Task: estimate the HISS result for the (11-20) surface of LiRaFeF6 (space group P312) (10.6-Å-thick slab).
Answer: largest spin moment on one atom 4.312 μB

Q: What does rev-vdW-DF2 give for Au_Hg in montroydite (HgO) (substitution level 1/16)?
A: The net spin moment of the cell is 0.997 μB and the largest spin moment on one atom is 0.380 μB.

Task: estimate the vdW-DF-cx result for Mn2CoAl (space group F-43m) (remark: doubtful: the moment doesn't fit the electron count, so bands are partly filled on this k-mesh).
Answer: largest spin moment on one atom 3.110 μB

Q: What does LDA+U give for BaSrUNiO6 (space group F-43m)?
A: The largest spin moment on one atom is 1.682 μB.